Calculated properties

SOGGA11 gives CuAgZn [I4mm] (remark: doubtful: it relaxed to a cell whose proportions differ from the given one's by over 8%) a volume of 15.4 Å³ per atom.